N dangling bond plus added F (two Si back-bonds) near the Si₃N₄/Al₀.₂₅Ga₀.₇₅N polar-face interfaces, 3.3 Å into the amorphous Si3N4 from interface 1, the metal face, (0001), of Al0.25Ga0.75N against Si3N4 by DFT-HSE06 (remark: one site in one model; the site was built around H, so may be tight; a lower structure may be missing; a nearby site is lower; a lower state of another sort isn't counted; not checked against measurements) -> energy gain on capture of a free F atom (positive if bound) without change of the charge state 0 2.41 eV, fluorine binding energy referenced to the free atom (Fermi energy at the Al₀.₂₅Ga₀.₇₅N valence-band maximum, positive if favourable) 2.13 eV
F-decorated O vacancy near the interface of amorphous HfO₂ on amorphous Al₂O₃, 5.0 Å into the amorphous Al2O3 from interface 1 by DFT-r2SCAN (remark: one site in one model; includes a wider rearrangement of the stack; an unsure charge correction; not checked against measurements) -> energy gain on capture of a free F atom (positive if bound) without change of the charge state +1 7.14 eV